formula & space group & theory & mean phonon frequency (Rb) [cm-1] & mean phonon frequency (Mn) [cm-1] & mean phonon frequency (O) [cm-1] \\
\hline
RbMnO4 & Pnma & DFT-r2SCAN & 73 & 439 & 428 \\